Computed values

formula; space group; case; theory; cubic force at classical thermal amplitudes (% of harmonic); 100 × τ_4ph⁻¹/τ_total⁻¹ for heat-carrying modes; Wigner coherence term as a percentage of total κ_L
Rb2Hf3OF12; R-3m; at 300 K; r2SCAN; 15; 12; 29
NaSr2PuO6; P21/c; at 300 K; r2SCAN; 14; 11; 11
Ce2CdO2Se2; P42/nmc; at 300 K; r2SCAN; 19; 8; 4
InGaO2; R-3m; at 300 K; r2SCAN; 16; 7; 1
MgPtF6; R-3; at 600 K; r2SCAN; 23; 15; 9
La2O2(SeO4); C2/c; at 300 K; r2SCAN; 16; 7; 9
beta-VO(PO4); Pnma; at 600 K; r2SCAN; 19; 20; 26
InAl2N3; Cc; at 300 K; r2SCAN; 14; 2; 0.00
Na5ReO6; C2/m; at 300 K; r2SCAN; 21; 20; 11
YBiTe3; P21/m; at 300 K; r2SCAN+rVV10; 21; 7; 6
Zn2CoTeO6; C2/c; at 300 K; r2SCAN+U; 15; 5; 3
Mn2GeO4; Pbam; at 300 K; r2SCAN+U; 14; 5; 6
BaSrMgSbAs; Cmc21; at 600 K; r2SCAN+rVV10; 26; 10; 12
Ag2CdO4; I41/a; at 600 K; r2SCAN; 22; 16; 14
cubic lanthana; -; at 300 K; r2SCAN; 15; 3; 11
tetrataenite (FeNi); -; at 600 K; r2SCAN; 18; 19; 1
wurtzite-derived manganese germanium nitride; -; at 300 K; r2SCAN; 15; 6; 0.00
NdEr3S6; P21/m; at 300 K; r2SCAN; 17; 4; 6
Ba4HfAs4; P42/nmc; at 300 K; r2SCAN+rVV10; 19; 7; 11
Ba2InTiS5; Cmc21; at 300 K; r2SCAN+rVV10; 20; 9; 10
Cu2InAlS4; I-42m; at 300 K; r2SCAN; 21; 16; 2
AgBS2; I-42d; at 600 K; r2SCAN; 24; 32; 29
chalcopyrite AgGaS2; I-42d; at 300 K; r2SCAN; 22; 33; 12
Sr6Te3Se2S; C2/m; at 600 K; r2SCAN+rVV10; 26; 16; 11
SrInAlTe4; P4/nbm; at 600 K; r2SCAN+rVV10; 27; 14; 10
Ag3Mg2PtO6; C2/m; at 300 K; r2SCAN; 16; 19; 1
conichalcite (calcium copper arsenate hydroxide); -; at 600 K; r2SCAN; 25; 14; 38
WMoSeS3; P3m1; at 300 K; r2SCAN+rVV10; 12; 3; 0.00
La4N2Te3; Pnma; at 300 K; r2SCAN+rVV10; 15; 4; 15
Ba3Mg2Sb4; C2/m; at 600 K; r2SCAN+rVV10; 29; 18; 11
Ba2MgAs2; Cmc21; at 600 K; r2SCAN+rVV10; 25; 9; 11
SrZnAsF; P4/nmm; at 300 K; r2SCAN; 22; 7; 4